Relaxed structures from a DFT study of Li on Ga's site next to interstitial H in GaN (P63mc)

They can include metastable forms and reference structures, such as a clean host or a free molecule. Learned potentials proposed many of the starting structures, and made any amorphous part.

A periodic cell (Ga149HLiN150, charge +1, net moment 2 μB), relaxed in HSE06:
301
Lattice="15.9242 0 0 -7.9621 13.7908 0 0 0 15.534" pbc="T T T"
Ga 6.381 1.846 0
Ga 9.542 1.846 0
Ga 3.233 1.869 0.015
Ga 12.69 1.869 0.015
Ga 4.778 4.604 -0.001
Ga 11.145 4.604 -0.002
Ga -3.184 7.351 -0.001
Ga 3.183 7.351 -0.001
Ga -4.774 10.097 0.002
Ga 4.773 10.097 0.002
Ga 7.961 10.093 0.002
Ga -6.373 12.812 0.03
Ga 6.371 12.812 0.03
Ga -3.177 12.869 0.001
Ga 3.175 12.869 0.001
H 0 1.968 1.078
N 7.961 4.597 1.95
N -1.593 10.113 1.95
N 1.592 10.113 1.95
N -0.001 12.872 1.949
N 3.186 1.84 1.954
N 6.37 1.84 1.951
N 9.553 1.84 1.951
N 12.737 1.841 1.953
N -1.592 4.597 1.955
N 1.591 4.597 1.955
N 4.775 4.596 1.951
N 11.148 4.596 1.951
N -3.188 7.356 1.951
N -0.001 7.354 1.95
N 3.187 7.356 1.951
N 6.37 7.355 1.95
N 9.553 7.355 1.95
N -4.779 10.112 1.952
N 4.777 10.112 1.952
N 7.961 10.114 1.953
N -6.372 12.868 1.962
N -3.187 12.872 1.952
N 3.185 12.872 1.952
N 6.371 12.868 1.962
N -0.001 1.844 2.084
Ga 1.626 0.903 2.615
Ga 4.786 0.918 2.593
Ga 7.961 0.918 2.589
Ga 11.137 0.918 2.593
Ga 14.297 0.903 2.615
Ga -0.001 3.731 2.631
Ga 3.183 3.686 2.595
Ga 6.37 3.68 2.588
Ga 9.553 3.68 2.588
Ga 12.74 3.686 2.595
Ga -1.595 6.441 2.586
Ga 1.594 6.44 2.586
Ga 4.777 6.437 2.588
Ga 7.961 6.435 2.588
Ga 11.146 6.437 2.588
Ga -3.183 9.192 2.589
Ga -0.001 9.193 2.586
Ga 3.182 9.192 2.589
Ga 6.368 9.19 2.591
Ga 9.554 9.19 2.591
Ga -4.769 11.944 2.596
Ga -1.59 11.95 2.588
Ga 1.589 11.95 2.588
Ga 4.767 11.944 2.596
Ga 7.961 11.942 2.609
N 4.776 0.92 4.542
N 7.961 0.919 4.539
N 11.147 0.92 4.542
N 3.183 3.677 4.546
N 6.369 3.678 4.539
N 9.554 3.678 4.539
N 12.74 3.677 4.546
N -1.594 6.436 4.54
N 1.592 6.436 4.54
N 4.777 6.436 4.54
N 7.961 6.436 4.54
N 11.146 6.436 4.54
N -3.185 9.195 4.54
N -0.001 9.194 4.538
N 3.184 9.195 4.54
N 6.369 9.194 4.541
N 9.554 9.194 4.541
N -4.778 11.952 4.544
N -1.593 11.952 4.539
N 1.592 11.952 4.539
N 4.777 11.952 4.544
N 1.594 0.918 4.554
N 14.329 0.918 4.553
N -0.001 3.684 4.567
N 7.961 11.953 4.553
Ga -0.001 1.841 5.19
Ga 3.189 1.841 5.187
Ga 6.371 1.841 5.176
Ga 9.552 1.841 5.176
Ga 12.734 1.841 5.187
Ga -1.598 4.604 5.189
Ga 1.597 4.604 5.189
Ga 4.779 4.599 5.176
Ga 7.961 4.598 5.176
Ga 11.143 4.599 5.176
Ga -3.186 7.356 5.176
Ga -0.001 7.357 5.175
Ga 3.185 7.356 5.176
Ga 6.369 7.354 5.177
Ga 9.554 7.354 5.177
Ga -4.777 10.11 5.178
Ga -1.592 10.113 5.176
Ga 1.591 10.113 5.176
Ga 4.776 10.11 5.178
Ga 7.961 10.107 5.18
Ga -6.368 12.868 5.189
Ga -3.182 12.87 5.177
Ga -0.001 12.871 5.176
Ga 3.181 12.871 5.177
Ga 6.366 12.868 5.189
N -0.001 1.838 7.141
N 3.184 1.838 7.138
N 6.37 1.84 7.127
N 9.553 1.84 7.127
N 12.739 1.838 7.138
N -1.593 4.598 7.138
N 1.592 4.599 7.138
N 4.779 4.598 7.128
N 7.961 4.597 7.128
N 11.144 4.598 7.128
N -3.186 7.355 7.128
N -0.001 7.356 7.127
N 3.185 7.355 7.128
N 6.369 7.355 7.129
N 9.554 7.355 7.129
N -4.778 10.112 7.129
N -1.593 10.113 7.128
N 1.592 10.113 7.128
N 4.777 10.112 7.129
N 7.961 10.11 7.13
N -6.369 12.872 7.14
N -3.184 12.871 7.128
N -0.001 12.871 7.128
N 3.182 12.871 7.128
N 6.368 12.872 7.14
Ga 1.592 0.921 7.772
Ga 4.782 0.917 7.761
Ga 7.961 0.919 7.762
Ga 11.141 0.917 7.761
Ga 14.331 0.921 7.772
Ga -0.001 3.68 7.77
Ga 3.188 3.682 7.762
Ga 6.37 3.679 7.763
Ga 9.553 3.679 7.763
Ga 12.734 3.682 7.762
Ga -1.593 6.441 7.765
Ga 1.592 6.441 7.765
Ga 4.777 6.437 7.764
Ga 7.961 6.435 7.764
Ga 11.146 6.437 7.764
Ga -3.184 9.193 7.763
Ga -0.001 9.194 7.764
Ga 3.183 9.193 7.764
Ga 6.368 9.191 7.765
Ga 9.555 9.191 7.765
Ga -4.772 11.948 7.762
Ga 4.771 11.948 7.762
Ga 7.961 11.946 7.76
Ga -1.591 11.95 7.764
Ga 1.59 11.95 7.764
N 1.591 0.921 9.737
N 4.783 0.916 9.714
N 7.961 0.918 9.716
N 11.14 0.916 9.714
N 14.332 0.921 9.737
N -0.001 3.677 9.73
N 3.188 3.682 9.713
N 6.37 3.678 9.717
N 9.553 3.678 9.717
N 12.735 3.682 9.713
N -1.593 6.44 9.716
N 1.591 6.44 9.716
N 4.777 6.437 9.717
N 7.961 6.436 9.717
N 11.146 6.437 9.717
N -3.184 9.193 9.717
N -0.001 9.194 9.717
N 3.183 9.193 9.717
N 6.368 9.193 9.718
N 9.555 9.193 9.718
N -4.773 11.948 9.715
N 4.771 11.948 9.715
N 7.961 11.945 9.713
N -1.592 11.951 9.717
N 1.591 11.951 9.717
Ga 3.201 1.848 10.33
Ga 6.374 1.841 10.349
Ga 9.549 1.841 10.349
Ga 12.722 1.847 10.33
Ga -1.599 4.604 10.345
Ga 1.598 4.604 10.345
Ga -6.368 12.856 10.33
Ga -3.181 12.869 10.35
Ga 3.18 12.869 10.35
Ga 6.366 12.856 10.33
Ga -0.001 1.847 10.36
Ga 4.781 4.601 10.352
Ga 7.961 4.598 10.352
Ga 11.142 4.601 10.352
Ga -3.186 7.356 10.352
Ga -0.001 7.356 10.355
Ga 3.184 7.356 10.352
Ga 6.369 7.353 10.352
Ga 9.554 7.353 10.352
Ga -4.775 10.108 10.35
Ga -1.592 10.112 10.352
Ga 1.591 10.112 10.352
Ga 4.774 10.108 10.35
Ga 7.961 10.105 10.351
Ga -0.001 12.871 10.351
N 3.207 1.848 12.287
N 6.373 1.841 12.304
N 9.549 1.841 12.304
N 12.716 1.848 12.287
N -1.606 4.606 12.293
N 1.605 4.606 12.293
N 4.779 4.598 12.306
N 7.961 4.598 12.306
N 11.143 4.598 12.306
N -3.188 7.356 12.306
N -0.001 7.353 12.308
N 3.186 7.356 12.306
N 6.37 7.354 12.306
N 9.553 7.354 12.306
N -4.777 10.109 12.306
N -1.593 10.112 12.306
N 1.591 10.112 12.306
N 4.776 10.109 12.306
N 7.961 10.11 12.307
N -6.367 12.848 12.291
N 6.366 12.848 12.291
N -3.185 12.871 12.306
N -0.001 12.871 12.306
N 3.184 12.871 12.306
N -0.001 1.839 12.368
Ga 1.639 0.897 12.831
Ga 14.284 0.897 12.831
Ga 4.792 0.918 12.936
Ga 7.961 0.919 12.939
Ga 11.13 0.918 12.936
Ga -0.001 3.75 12.947
Ga 3.188 3.687 12.94
Ga 6.371 3.68 12.942
Ga 9.552 3.68 12.942
Ga 12.735 3.687 12.94
Ga -1.597 6.442 12.947
Ga 1.596 6.442 12.947
Ga 4.778 6.437 12.941
Ga 7.961 6.435 12.941
Ga 11.145 6.437 12.941
Ga -3.183 9.191 12.941
Ga -0.001 9.192 12.942
Ga 3.181 9.191 12.941
Ga 6.367 9.189 12.941
Ga 9.555 9.189 12.941
Ga -4.767 11.94 12.936
Ga -1.59 11.949 12.94
Ga 1.588 11.949 12.94
Ga 4.766 11.94 12.936
Ga 7.961 11.94 12.937
Li -0.001 1.809 14.603
N 1.774 0.808 14.811
N 14.148 0.808 14.811
N 4.791 0.916 14.892
N 7.961 0.917 14.893
N 11.132 0.916 14.892
N -0.001 3.702 14.871
N 3.185 3.68 14.894
N 6.369 3.68 14.896
N 9.554 3.68 14.896
N 12.738 3.68 14.894
N -1.598 6.435 14.898
N 1.597 6.435 14.898
N 4.777 6.438 14.895
N 7.961 6.437 14.895
N 11.146 6.438 14.895
N -3.184 9.194 14.894
N -0.001 9.192 14.895
N 3.183 9.194 14.894
N 6.368 9.192 14.895
N 9.555 9.192 14.895
N -4.772 11.947 14.893
N 4.77 11.947 14.893
N 7.961 11.943 14.896
N -1.593 11.95 14.895
N 1.591 11.95 14.895
Ga -1.566 4.577 15.528
Ga 1.564 4.577 15.528
Ga 7.961 4.6 15.532
Ga -0.001 7.349 15.529
Ga 6.369 7.351 15.532
Ga 9.554 7.351 15.532
Ga -1.591 10.11 15.532
Ga 1.589 10.11 15.532
Ga -0.001 12.87 15.532

A periodic cell (Ga149HLiN150, net moment 1 μB), relaxed in HSE06:
301
Lattice="15.9242 0 0 -7.9621 13.7908 0 0 0 15.534" pbc="T T T"
Ga 9.542 1.846 0
Ga 12.697 1.88 0.019
Ga 11.142 4.607 -0.001
Ga -3.188 7.36 -0.001
Ga -4.775 10.109 -0.001
Ga 4.777 10.1 0
Ga 7.968 10.104 -0.001
Ga 6.384 12.815 0.019
Ga 3.183 12.87 0.001
H 0.065 1.877 1.103
N 3.184 1.837 1.952
N 6.372 1.84 1.952
N 9.554 1.84 1.952
N 12.737 1.843 1.958
N -1.596 4.602 1.956
N 1.59 4.598 1.952
N 4.774 4.595 1.951
N 7.96 4.597 1.952
N 11.146 4.598 1.953
N -3.19 7.357 1.954
N -0.001 7.356 1.951
N 3.187 7.357 1.952
N 6.368 7.354 1.952
N 9.552 7.354 1.952
N -4.778 10.109 1.954
N -1.593 10.114 1.951
N 1.593 10.114 1.951
N 4.778 10.112 1.952
N 7.962 10.112 1.953
N -6.368 12.866 1.955
N -3.185 12.871 1.95
N 0.001 12.872 1.951
N 3.187 12.873 1.953
N 6.372 12.868 1.958
N 0.001 1.84 2.111
Ga 1.633 0.894 2.617
Ga 4.779 0.92 2.582
Ga 7.96 0.919 2.588
Ga 11.139 0.92 2.593
Ga 14.299 0.901 2.616
Ga -0.002 3.726 2.617
Ga 3.18 3.675 2.583
Ga 6.366 3.678 2.586
Ga 9.552 3.68 2.588
Ga 12.74 3.689 2.595
Ga -1.596 6.442 2.585
Ga 1.594 6.437 2.582
Ga 4.776 6.433 2.586
Ga 7.96 6.435 2.588
Ga 11.145 6.438 2.588
Ga -3.185 9.194 2.588
Ga -0.001 9.194 2.585
Ga 3.183 9.192 2.588
Ga 6.37 9.191 2.588
Ga 9.555 9.191 2.588
Ga -4.774 11.946 2.585
Ga 4.773 11.946 2.593
Ga 7.972 11.948 2.595
Ga -1.593 11.952 2.585
Ga 1.591 11.951 2.587
N 4.778 0.919 4.539
N 7.962 0.919 4.54
N 11.147 0.92 4.544
N 3.183 3.677 4.542
N 6.369 3.678 4.54
N 9.553 3.678 4.541
N 12.739 3.678 4.548
N -1.594 6.438 4.541
N 1.592 6.437 4.539
N 4.777 6.436 4.54
N 7.961 6.435 4.541
N 11.146 6.436 4.541
N -3.184 9.195 4.541
N 0 9.195 4.539
N 3.185 9.195 4.54
N 6.369 9.193 4.541
N 9.554 9.193 4.541
N -4.777 11.95 4.541
N -1.591 11.952 4.539
N 1.593 11.953 4.54
N 4.778 11.952 4.544
N 7.962 11.952 4.548
N 1.597 0.915 4.561
N 14.327 0.917 4.556
N -0.002 3.684 4.561
Ga 0.002 1.84 5.186
Ga 3.19 1.84 5.183
Ga 6.369 1.839 5.174
Ga 9.552 1.84 5.177
Ga 12.736 1.841 5.187
Ga -1.595 4.603 5.186
Ga 1.596 4.601 5.184
Ga 4.776 4.597 5.174
Ga 7.96 4.597 5.176
Ga 11.144 4.599 5.177
Ga -3.186 7.357 5.176
Ga 0 7.357 5.174
Ga 3.184 7.355 5.174
Ga 6.368 7.354 5.176
Ga 9.553 7.355 5.177
Ga -4.777 10.112 5.176
Ga -1.592 10.114 5.175
Ga 1.592 10.113 5.176
Ga 4.777 10.111 5.177
Ga 7.962 10.11 5.177
Ga -6.366 12.866 5.186
Ga -3.184 12.871 5.174
Ga -0.001 12.871 5.176
Ga 3.183 12.871 5.177
Ga 6.37 12.868 5.187
N -0.001 1.839 7.136
N 3.186 1.839 7.135
N 6.37 1.839 7.128
N 9.553 1.84 7.129
N 12.739 1.839 7.138
N -1.593 4.599 7.137
N 1.592 4.598 7.135
N 4.778 4.598 7.127
N 7.961 4.597 7.129
N 11.144 4.598 7.129
N -3.187 7.356 7.128
N 0 7.357 7.127
N 3.185 7.356 7.128
N 6.369 7.355 7.129
N 9.553 7.355 7.13
N -4.778 10.112 7.128
N -1.592 10.114 7.129
N 1.592 10.114 7.129
N 4.777 10.112 7.129
N 7.961 10.11 7.129
N -6.369 12.87 7.137
N -3.184 12.871 7.127
N 0 12.872 7.129
N 3.184 12.871 7.129
N 6.369 12.872 7.138
Ga 1.593 0.92 7.771
Ga 4.779 0.918 7.764
Ga 7.96 0.919 7.765
Ga 11.143 0.918 7.764
Ga 14.334 0.921 7.774
Ga 0 3.678 7.771
Ga 3.187 3.679 7.765
Ga 6.368 3.677 7.765
Ga 9.552 3.679 7.765
Ga 12.736 3.682 7.764
Ga -1.593 6.441 7.765
Ga 1.592 6.439 7.764
Ga 4.776 6.435 7.765
Ga 7.961 6.435 7.765
Ga 11.146 6.437 7.765
Ga -3.185 9.194 7.765
Ga -0.001 9.194 7.765
Ga 3.184 9.193 7.765
Ga 6.369 9.192 7.765
Ga 9.555 9.193 7.765
Ga -4.773 11.95 7.765
Ga 4.774 11.95 7.764
Ga 7.964 11.947 7.764
Ga -1.593 11.952 7.765
Ga 1.59 11.951 7.766
N 1.591 0.92 9.725
N 4.78 0.917 9.714
N 7.961 0.919 9.718
N 11.142 0.918 9.716
N 14.335 0.922 9.733
N -0.001 3.677 9.725
N 3.187 3.679 9.713
N 6.368 3.677 9.717
N 9.552 3.678 9.718
N 12.734 3.682 9.713
N -1.593 6.441 9.714
N 1.591 6.44 9.714
N 4.776 6.435 9.717
N 7.961 6.435 9.718
N 11.146 6.437 9.718
N -3.185 9.194 9.717
N 0 9.195 9.718
N 3.184 9.194 9.718
N 6.369 9.192 9.718
N 9.555 9.193 9.718
N -4.773 11.949 9.714
N 4.773 11.949 9.716
N 7.963 11.946 9.713
N -1.592 11.952 9.718
N 1.592 11.952 9.719
Ga 3.191 1.841 10.348
Ga 12.73 1.846 10.337
Ga -1.597 4.603 10.346
Ga 1.597 4.602 10.348
Ga -6.367 12.864 10.346
Ga 6.371 12.86 10.337
Ga 0.008 1.844 10.375
Ga 6.368 1.839 10.354
Ga 9.55 1.84 10.353
Ga 4.776 4.597 10.356
Ga 7.959 4.597 10.355
Ga 11.143 4.6 10.354
Ga -3.186 7.357 10.354
Ga -0.001 7.356 10.356
Ga 3.184 7.355 10.355
Ga 6.368 7.353 10.355
Ga 9.553 7.355 10.354
Ga -4.776 10.112 10.354
Ga -1.593 10.113 10.355
Ga 1.591 10.113 10.354
Ga 4.776 10.11 10.353
Ga 7.962 10.109 10.354
Ga -3.185 12.871 10.356
Ga -0.002 12.871 10.354
Ga 3.183 12.87 10.353
N 3.199 1.843 12.29
N 6.372 1.839 12.306
N 9.552 1.84 12.307
N 12.723 1.848 12.291
N -1.61 4.611 12.288
N 1.603 4.608 12.29
N 4.776 4.597 12.307
N 7.959 4.597 12.307
N 11.142 4.599 12.307
N -3.189 7.358 12.305
N -0.001 7.355 12.308
N 3.186 7.357 12.306
N 6.368 7.354 12.307
N 9.551 7.354 12.306
N -4.777 10.108 12.305
N -1.593 10.113 12.307
N 1.592 10.114 12.308
N 4.777 10.111 12.307
N 7.961 10.108 12.307
N -6.367 12.85 12.288
N -3.186 12.871 12.308
N 0 12.872 12.308
N 3.186 12.872 12.309
N 6.369 12.854 12.291
N 0.008 1.843 12.353
Ga 14.312 0.908 12.848
Ga 1.643 0.886 12.947
Ga 4.78 0.921 12.949
Ga 7.959 0.92 12.943
Ga 11.139 0.921 12.938
Ga -0.004 3.739 12.947
Ga 3.181 3.676 12.945
Ga 6.366 3.677 12.944
Ga 9.551 3.68 12.944
Ga 12.738 3.687 12.941
Ga -1.598 6.442 12.949
Ga 1.594 6.438 12.949
Ga 4.775 6.433 12.944
Ga 7.96 6.435 12.943
Ga 11.145 6.439 12.943
Ga -3.185 9.194 12.945
Ga -0.001 9.193 12.944
Ga 3.183 9.192 12.943
Ga 6.37 9.19 12.944
Ga 9.556 9.191 12.943
Ga -4.775 11.944 12.949
Ga 4.774 11.945 12.938
Ga 7.969 11.946 12.941
Ga -1.594 11.952 12.944
Ga 1.59 11.951 12.943
Li 0.055 1.87 14.733
N 14.137 0.807 14.811
N 1.648 0.865 14.859
N 4.788 0.921 14.899
N 7.964 0.919 14.896
N 11.139 0.92 14.895
N 3.178 3.674 14.896
N 6.367 3.679 14.897
N 9.552 3.68 14.898
N 12.732 3.689 14.896
N -0.02 3.753 14.859
N 1.599 6.444 14.899
N 4.776 6.434 14.897
N 7.96 6.435 14.896
N 11.142 6.44 14.896
N -1.607 6.453 14.899
N -3.185 9.194 14.897
N 0.001 9.196 14.897
N 3.185 9.196 14.896
N 6.37 9.191 14.898
N 9.555 9.189 14.896
N -4.77 11.931 14.899
N 4.773 11.945 14.895
N 7.968 11.941 14.896
N -1.59 11.952 14.897
N 1.594 11.954 14.897
Ga 3.149 1.821 15.518
Ga 6.365 1.84 15.532
Ga -1.571 4.596 15.523
Ga 1.559 4.575 15.518
Ga 4.764 4.59 15.53
Ga 7.956 4.598 15.532
Ga 6.367 7.35 15.532
Ga -0.001 7.351 15.527
Ga 3.183 7.351 15.532
Ga 9.551 7.354 15.532
Ga -1.593 10.113 15.531
Ga 1.591 10.112 15.531
Ga -6.36 12.891 15.523
Ga -3.189 12.873 15.527
Ga -0.002 12.871 15.531

A periodic cell (Ga149HLiN150, charge -1), relaxed in HSE06:
301
Lattice="15.9242 0 0 -7.9621 13.7908 0 0 0 15.534" pbc="T T T"
H 0 1.842 1.123
N 3.188 1.839 1.953
N 6.373 1.841 1.955
N 9.55 1.841 1.955
N 12.735 1.839 1.953
N -1.595 4.6 1.954
N 1.594 4.6 1.954
N 4.777 4.597 1.954
N 7.961 4.598 1.954
N 11.146 4.597 1.954
N -3.189 7.357 1.955
N -0.001 7.355 1.952
N 3.188 7.357 1.955
N 6.37 7.354 1.954
N 9.553 7.354 1.954
N -4.778 10.109 1.955
N -1.593 10.113 1.953
N 1.592 10.113 1.953
N 4.777 10.109 1.955
N 7.961 10.113 1.954
N -6.369 12.868 1.954
N -3.185 12.871 1.952
N -0.001 12.872 1.953
N 3.184 12.871 1.952
N 6.367 12.868 1.953
N -0.001 1.839 2.132
Ga 1.631 0.896 2.61
Ga 4.779 0.921 2.581
Ga 7.961 0.92 2.587
Ga 11.144 0.921 2.581
Ga 14.291 0.896 2.61
Ga -0.001 3.723 2.611
Ga 3.181 3.676 2.582
Ga 6.368 3.678 2.586
Ga 9.554 3.678 2.586
Ga 12.741 3.676 2.582
Ga -1.596 6.436 2.581
Ga 1.595 6.436 2.581
Ga 4.777 6.435 2.586
Ga 7.961 6.435 2.588
Ga 11.146 6.435 2.586
Ga -3.186 9.193 2.587
Ga -0.001 9.192 2.584
Ga 3.184 9.193 2.587
Ga 6.37 9.194 2.586
Ga 9.553 9.194 2.586
Ga -4.779 11.949 2.581
Ga 4.777 11.949 2.581
Ga -1.594 11.952 2.584
Ga 1.593 11.952 2.584
Ga 7.961 11.955 2.582
N 4.778 0.919 4.54
N 7.961 0.918 4.542
N 11.144 0.919 4.54
N 3.184 3.677 4.543
N 6.37 3.678 4.541
N 9.553 3.678 4.541
N 12.738 3.677 4.543
N -1.594 6.437 4.54
N 1.593 6.437 4.54
N 4.777 6.436 4.541
N 7.961 6.435 4.542
N 11.145 6.436 4.541
N -3.185 9.194 4.542
N -0.001 9.194 4.54
N 3.183 9.194 4.542
N 6.369 9.193 4.541
N 9.554 9.193 4.541
N -4.777 11.95 4.54
N -1.592 11.951 4.54
N 1.591 11.951 4.54
N 4.776 11.95 4.54
N 7.961 11.952 4.543
N 1.598 0.915 4.559
N 14.324 0.915 4.559
N -0.001 3.685 4.56
Ga -0.001 1.839 5.18
Ga 3.189 1.84 5.182
Ga 6.369 1.838 5.175
Ga 9.553 1.838 5.175
Ga 12.734 1.84 5.182
Ga -1.597 4.6 5.183
Ga 1.595 4.6 5.182
Ga 4.777 4.597 5.175
Ga 7.961 4.597 5.177
Ga 11.146 4.597 5.175
Ga -3.186 7.355 5.175
Ga -0.001 7.355 5.173
Ga 3.184 7.355 5.175
Ga 6.369 7.355 5.177
Ga 9.554 7.355 5.177
Ga -4.778 10.113 5.175
Ga -1.593 10.113 5.176
Ga 1.591 10.113 5.176
Ga 4.776 10.113 5.175
Ga 7.961 10.113 5.175
Ga -6.369 12.867 5.182
Ga -3.185 12.871 5.173
Ga -0.001 12.87 5.176
Ga 3.184 12.871 5.173
Ga 6.368 12.867 5.182
N -0.001 1.839 7.131
N 3.186 1.839 7.134
N 6.37 1.839 7.129
N 9.553 1.839 7.129
N 12.737 1.839 7.134
N -1.594 4.598 7.134
N 1.593 4.598 7.134
N 4.778 4.598 7.128
N 7.961 4.597 7.13
N 11.144 4.598 7.128
N -3.186 7.355 7.129
N -0.001 7.356 7.127
N 3.185 7.355 7.129
N 6.369 7.355 7.13
N 9.553 7.355 7.13
N -4.778 10.112 7.129
N -1.593 10.113 7.13
N 1.591 10.113 7.13
N 4.776 10.112 7.129
N 7.961 10.111 7.128
N -6.37 12.87 7.134
N -3.184 12.87 7.127
N -0.001 12.871 7.13
N 3.183 12.87 7.127
N 6.368 12.87 7.134
Ga 1.59 0.92 7.771
Ga 4.778 0.918 7.766
Ga 7.961 0.919 7.766
Ga 11.145 0.918 7.766
Ga 14.332 0.92 7.771
Ga -0.001 3.676 7.771
Ga 3.186 3.678 7.766
Ga 6.369 3.677 7.766
Ga 9.554 3.677 7.766
Ga 12.737 3.678 7.766
Ga -1.593 6.438 7.766
Ga 1.591 6.438 7.766
Ga 4.776 6.435 7.766
Ga 7.961 6.435 7.767
Ga 11.146 6.435 7.766
Ga -3.186 9.194 7.766
Ga -0.001 9.193 7.767
Ga 3.184 9.194 7.766
Ga 6.369 9.194 7.766
Ga 9.554 9.194 7.766
Ga 7.961 11.949 7.766
Ga -4.776 11.951 7.766
Ga -1.593 11.952 7.767
Ga 1.592 11.952 7.767
Ga 4.775 11.951 7.766
N 1.59 0.92 9.721
N 4.78 0.917 9.715
N 7.961 0.919 9.718
N 11.143 0.917 9.715
N 14.333 0.92 9.721
N -0.001 3.675 9.72
N 3.187 3.679 9.712
N 6.369 3.677 9.718
N 9.553 3.677 9.718
N 12.735 3.679 9.712
N -1.593 6.439 9.715
N 1.591 6.439 9.715
N 4.777 6.436 9.718
N 7.961 6.435 9.719
N 11.146 6.436 9.718
N -3.185 9.194 9.718
N -0.001 9.194 9.719
N 3.184 9.194 9.718
N 6.369 9.193 9.718
N 9.554 9.193 9.718
N 4.773 11.95 9.715
N 7.961 11.948 9.712
N -4.775 11.95 9.715
N -1.593 11.952 9.719
N 1.591 11.952 9.719
Ga -0.001 1.839 10.384
Ga 3.186 1.84 10.352
Ga 6.368 1.838 10.357
Ga 9.554 1.838 10.357
Ga 12.736 1.84 10.352
Ga -1.595 4.598 10.352
Ga 1.594 4.598 10.352
Ga 4.776 4.596 10.358
Ga 7.961 4.596 10.357
Ga 11.147 4.596 10.358
Ga -3.185 7.355 10.357
Ga -0.001 7.354 10.359
Ga 3.183 7.355 10.357
Ga 6.368 7.355 10.357
Ga 9.554 7.355 10.357
Ga -4.778 10.114 10.357
Ga -1.593 10.113 10.357
Ga 1.592 10.113 10.357
Ga 4.776 10.114 10.357
Ga 7.961 10.114 10.358
Ga -6.371 12.869 10.352
Ga -3.187 12.872 10.359
Ga -0.001 12.871 10.357
Ga 3.185 12.872 10.359
Ga 6.369 12.869 10.352
N -0.001 1.838 12.335
N 3.198 1.845 12.29
N 6.372 1.839 12.307
N 9.551 1.839 12.307
N 12.724 1.845 12.29
N -1.605 4.606 12.29
N 1.604 4.606 12.29
N 4.779 4.598 12.308
N 7.961 4.597 12.308
N 11.143 4.598 12.308
N -3.188 7.357 12.307
N -0.001 7.354 12.31
N 3.186 7.357 12.307
N 6.369 7.355 12.308
N 9.553 7.355 12.308
N -4.777 10.11 12.307
N -1.593 10.113 12.309
N 1.592 10.113 12.309
N 4.776 10.11 12.307
N 7.961 10.11 12.308
N -6.369 12.856 12.29
N -3.186 12.871 12.31
N -0.001 12.871 12.309
N 3.185 12.871 12.31
N 6.367 12.856 12.29
Ga 7.961 0.92 12.947
Ga 3.181 3.675 12.946
Ga 6.368 3.677 12.946
Ga 9.555 3.677 12.946
Ga 12.742 3.675 12.946
Ga 4.776 6.435 12.946
Ga 7.961 6.435 12.945
Ga 11.147 6.435 12.946
Ga -3.187 9.193 12.947
Ga -0.001 9.191 12.947
Ga 3.185 9.193 12.947
Ga 6.369 9.194 12.946
Ga 9.553 9.194 12.946
Ga -1.595 11.953 12.947
Ga 1.593 11.953 12.947
Ga 7.961 11.956 12.946
Ga 1.62 0.903 12.957
Ga 4.775 0.923 12.952
Ga 11.147 0.923 12.952
Ga 14.302 0.903 12.957
Ga -0.001 3.71 12.957
Ga -1.596 6.433 12.952
Ga 1.594 6.432 12.952
Ga -4.782 11.951 12.952
Ga 4.78 11.951 12.952
Li -0.001 1.838 14.838
N 1.668 0.875 14.859
N 4.796 0.923 14.901
N 7.961 0.92 14.899
N 11.127 0.923 14.901
N 14.255 0.875 14.859
N 3.188 3.68 14.896
N 6.371 3.68 14.899
N 9.551 3.68 14.899
N 12.734 3.68 14.896
N -0.001 3.765 14.859
N -1.606 6.45 14.901
N 1.604 6.45 14.901
N 4.78 6.436 14.899
N 7.961 6.435 14.898
N 11.142 6.436 14.899
N -3.187 9.193 14.899
N -0.001 9.195 14.899
N 3.185 9.193 14.899
N 6.37 9.19 14.899
N 9.552 9.19 14.899
N -4.772 11.933 14.901
N 4.77 11.933 14.901
N 7.961 11.947 14.896
N -1.592 11.951 14.899
N 1.591 11.951 14.899
Ga 3.154 1.824 15.514
Ga 6.37 1.839 15.532
Ga 9.553 1.84 15.532
Ga 12.768 1.824 15.514
Ga -1.566 4.578 15.514
Ga 1.564 4.578 15.514
Ga 4.769 4.593 15.53
Ga 7.961 4.598 15.532
Ga 11.153 4.593 15.53
Ga -0.001 7.346 15.525
Ga -3.187 7.355 15.532
Ga 3.185 7.355 15.532
Ga 6.37 7.354 15.532
Ga 9.553 7.354 15.532
Ga -4.778 10.112 15.532
Ga -1.594 10.112 15.531
Ga 1.593 10.112 15.531
Ga 4.777 10.112 15.532
Ga 7.961 10.121 15.53
Ga -6.373 12.904 15.514
Ga -3.193 12.875 15.525
Ga -0.001 12.872 15.531
Ga 3.191 12.875 15.525
Ga 6.371 12.904 15.514
